Calculated properties

Within LDA, GaSb (space group Cmcm) is found to have an average DOS within approximately ±0.2 eV of the Fermi level of 0.356 states/eV per atom and a mean magnitude of the group velocity on the Fermi surface of 10.76 10⁵ m/s.

Within HSE06, SrHg2InBi (space group C2/m) (+2% biaxial strain in the (010) plane, other dimensions held) (remark: doubtful) is found to have an average DOS within approximately ±0.2 eV of the Fermi level of 0.135 states/eV per atom.

Within PBEsol, Pt3AgSi6 (space group R-3m) is found to have an average DOS within approximately ±0.2 eV of the Fermi level of 0.186 states/eV per atom.

Within r²SCAN, orthorhombic Y-Ni-Pb compound YNiPb₂ (space group No. 63) is found to have an average DOS within approximately ±0.2 eV of the Fermi level of 0.462 states/eV per atom.

Within r²SCAN, orthorhombic Mn-Fe-Zn compound MnFe₂Zn₃ (space group No. 65) is found to have an average DOS within approximately ±0.2 eV of the Fermi level of 0.479 states/eV per atom, a spin polarization near the Fermi level of -49.93 % and a highest spin magnetic moment among all atomic sites of 3.318 μB.

orthorhombic TaMoAsP (space group No. 44) (uniaxial strain ∥ [100]: +0.75%) was studied in MS-B86bl, where its average DOS within approximately ±0.2 eV of the Fermi level equals 0.374 states/eV per atom and its mean magnitude of the group velocity on the Fermi surface equals 4.907 10⁵ m/s.

Sc3BiS2 (space group Immm) was studied in r²SCAN, where its average DOS within approximately ±0.2 eV of the Fermi level equals 0.499 states/eV per atom.

hexagonal Sc-Pd-Sn compound ScPdSn (space group No. 189) (uniaxial strain ∥ [0001]: -1%) was studied in v2-sregTM, where its average DOS within approximately ±0.2 eV of the Fermi level equals 0.363 states/eV per atom.

ScPd5Sb (space group P4/mmm) was studied in r²SCAN, where its average DOS within approximately ±0.2 eV of the Fermi level equals 0.208 states/eV per atom.

NbPt (space group P2/m) was studied in BEEF-vdW, where its average DOS within approximately ±0.2 eV of the Fermi level equals 0.605 states/eV per atom.

tetragonal CaLaMn₄As₄ (calcium lanthanum manganese arsenide) (space group No. 123) was studied in r²SCAN, where its average DOS within approximately ±0.2 eV of the Fermi level equals 0.653 states/eV per atom, its spin polarization near the Fermi level equals -34.71 % and its highest spin magnetic moment among all atomic sites equals 3.848 μB.

Within PBEsol, orthorhombic Fe-Co-Ni compound Fe₂CoNi₅ (space group No. 47) is found to have an average DOS within approximately ±0.2 eV of the Fermi level of 0.666 states/eV per atom, a spin polarization near the Fermi level of -54.29 % and a highest spin magnetic moment among all atomic sites of 2.756 μB.

trigonal ZrSnSe₂Te₂ (space group No. 164) was studied in v2-sregTM, where its average DOS within approximately ±0.2 eV of the Fermi level equals 0.173 states/eV per atom.

Within OFR2, orthorhombic CaOsN₃ (calcium osmium nitride) (space group No. 63) is found to have an average DOS within approximately ±0.2 eV of the Fermi level of 0.438 states/eV per atom.

Within HSE06, orthorhombic Rh-Pd compound RhPd₃ (space group No. 47) (remark: doubtful) is found to have an average DOS within approximately ±0.2 eV of the Fermi level of 0.472 states/eV per atom and a highest spin magnetic moment among all atomic sites of 1.620 μB.

orthorhombic Hf₂TiMoN₂ (hafnium titanium molybdenum nitride) (space group No. 38) was studied in r2SCAN+rVV10, where its average DOS within approximately ±0.2 eV of the Fermi level equals 0.483 states/eV per atom.

Cr3Ge (space group Fm-3m) was studied in TASK, where its average DOS within approximately ±0.2 eV of the Fermi level equals 0.722 states/eV per atom, its mean magnitude of the group velocity on the Fermi surface equals 2.964 10⁵ m/s, its spin polarization near the Fermi level equals 8.91 % and its highest spin magnetic moment among all atomic sites equals 3.252 μB.

Within r²SCAN, monoclinic Co₂SiGe (space group No. 8) is found to have an average DOS within approximately ±0.2 eV of the Fermi level of 0.515 states/eV per atom.

tetragonal UFe₄C₄ (uranium iron carbide) (space group No. 87) was studied in HSE06, where its average DOS within approximately ±0.2 eV of the Fermi level equals 0.284 states/eV per atom, its spin polarization near the Fermi level equals -21.26 % and its highest spin magnetic moment among all atomic sites equals 2.748 μB.

Within HSE06, Ba2Pd2Ag (space group C2/c) is found to have an average DOS within approximately ±0.2 eV of the Fermi level of 0.349 states/eV per atom.

Within r2SCAN+rVV10, tetragonal Mg-Zr-Mo compound MgZr₂Mo (space group No. 123) (uniaxial strain ∥ [001]: +1.5%) is found to have an average DOS within approximately ±0.2 eV of the Fermi level of 0.905 states/eV per atom, a mean magnitude of the group velocity on the Fermi surface of 3.293 10⁵ m/s, a strain energy per atom of 0.745 meV per atom and a σ (uniaxial, tension positive) of 0.775 GPa.

tetragonal La₂CuIrAs₂O₂ (space group No. 115) (-1.5% biaxial strain parallel to (001)) was studied in r²SCAN, where its average DOS within approximately ±0.2 eV of the Fermi level equals 0.405 states/eV per atom, its strain energy per atom equals 4.161 meV per atom and its mean in-plane stress σ∥ (positive = tensile) equals -2.252 GPa.

In3Al2N4Sb (space group R3m) (at 4.5 GPa) was studied in PBEsol, where its average DOS within approximately ±0.2 eV of the Fermi level equals 0.207 states/eV per atom.

Within r²SCAN, tetragonal Zr₂FeIr₂CoAl₂ (space group No. 115) (uniaxial strain ∥ [001]: +0.5%) is found to have an average DOS within approximately ±0.2 eV of the Fermi level of 0.171 states/eV per atom, a spin polarization near the Fermi level of 60.36 %, a highest spin magnetic moment among all atomic sites of 1.402 μB, a strain energy per atom of 0.305 meV per atom and a σ (uniaxial, tension positive) of 1.174 GPa.

trigonal Hf₂NbSe₂Te₄ (space group No. 156) was studied in HSE06+D3(BJ), where its average DOS within approximately ±0.2 eV of the Fermi level equals 0.254 states/eV per atom.

Within OFR2, hexagonal Nb₆FeSb₂ (niobium iron antimonide) (space group No. 189) is found to have an average DOS within approximately ±0.2 eV of the Fermi level of 0.714 states/eV per atom.

rhombohedral Ti₄CrC₂N₃ (space group No. 160) was studied in PBEsol, where its average DOS within approximately ±0.2 eV of the Fermi level equals 0.275 states/eV per atom, its spin polarization near the Fermi level equals -9.67 % and its highest spin magnetic moment among all atomic sites equals 2.164 μB.

monoclinic MoPt₂Se₄Te₂ (space group No. 8) was studied in r2SCAN+rVV10 (remark: doubtful: the average over energy may be far from the value at the Fermi level itself, and can even change the other way), where its average DOS within approximately ±0.2 eV of the Fermi level equals 0.491 states/eV per atom.

Within MS-PBEl, trigonal TaTi₅C₄ (tantalum titanium carbide) (space group No. 156) is found to have an average DOS within approximately ±0.2 eV of the Fermi level of 0.432 states/eV per atom, a spin polarization near the Fermi level of 17.61 % and a highest spin magnetic moment among all atomic sites of 0.301 μB.

hexagonal MgZnSi (magnesium zinc silicide) (space group No. 194) was studied in HSE06, where its average DOS within approximately ±0.2 eV of the Fermi level equals 0.101 states/eV per atom.

Within SCAN+rVV10, trigonal BAl₃AsSb₃ (space group No. 156) is found to have an average DOS within approximately ±0.2 eV of the Fermi level of 0.080 states/eV per atom.

Within MS0, rhombohedral Sn₂PSe₂ (space group No. 166) (uniaxial strain ∥ [112̄0]: -1.6%) is found to have an average DOS within approximately ±0.2 eV of the Fermi level of 0.222 states/eV per atom.